Simulation summary

Q: What does WC give for LiNbO3-type ZnSnO3 (R3c)?
A: The calculated E_gap is 1.34 eV.
When it is measured, the band gap is 3.4 eV.

Q: What does HSE06 give for post-perovskite NaZnF3 (Cmcm)?
A: The calculated E_gap is 6.63 eV.

Q: What does r²SCAN give for SrMgPH (No. 187) (remark: doubtful: the cell's symmetry or starting geometry may have kept it from a lower structure)?
A: The mh* (harmonic average over directions) is 0.422 mₑ.

Task: estimate the WC result for Y2PdAl (Amm2).
Answer: DOS near EF (about ±0.4 eV) 0.972 states/eV per atom

Task: estimate the rigid-ion Morse (force field) result for ordered SrSi0.5Ge0.5O3 (No. 123) (SL with (m, n) = (1, 1)).
Answer: bulk modulus B 208 GPa

Task: estimate the SevenNet-l3i5 (machine-learned potential) result for TiGaRuIr (No. 156) (SL with (m, n) = (3, 3)).
Answer: enthalpy of formation -0.71 eV/atom

Task: estimate the HSE06 result for CoPdMn2 (No. 166).
Answer: DOS near EF (about ±0.4 eV) 0.389 states/eV per atom, spin polarization near EF -38.43 % and maximum site-projected spin moment 4.214 μ_B

Task: estimate the mBEEF result for a two-dimensional (2D) nanosheet of LuOBr (bilayer, one layer rotated by 180°, Br directly above O).
Answer: ionization potential (IP) 7.78 eV

Q: What does r²SCAN give for W2CoIr (No. 51) (SL with (m, n) = (2, 2))?
A: The DOS near EF (about ±0.4 eV) is 0.744 states/eV per atom.

Q: What does HSE06 give for B2 MgLi (Pm-3m)?
A: The atomic volume is 20.2 Å³/atom.

Q: What does rVV10 give for a two-dimensional (2D) nanosheet of SiP (parallel bilayer, P-on-Si stacking)?
A: The E_vac − E_CBM is 4.61 eV.

Task: estimate the LDA (VWN) result for Mn2FeIr2CoAl2 (No. 115).
Answer: DOS near EF (about ±0.4 eV) 0.738 states/eV per atom, spin polarization near EF 74.24 % and maximum site-projected spin moment 2.880 μ_B

Q: What does EV93 give for InAl2NAsP (Pc) (2 + 2 superlattice) (remark: doubtful: so small a gap may close between the k-points)?
A: The photon energy at which the absorption coefficient reaches 10 μm⁻¹ is 2.623 eV, the R(589 nm) is 26.53 %, the optical constant n at 589 nm is 3.097, the imaginary part of the refractive index at 589 nm is 0.273, the optical constant n at 193 nm is 1.810 and the imaginary part of the refractive index at 193 nm is 2.414.

Task: estimate the r²SCAN result for MnOF2 (P4/mmm).
Answer: enthalpy of formation -2.19 eV/atom

Q: What does LDA give for LaYAl2O6 (No. 123) (SL with (m, n) = (1, 1)) (remark: doubtful)?
A: The mh* (harmonic average over directions) is 0.836 mₑ.

Task: estimate the SCAN result for Ti6GeSb (No. 38) (SL with (m, n) = (1, 1)) (remark: doubtful: it includes the strain energy of another functional's geometry).
Answer: enthalpy of formation -0.43 eV/atom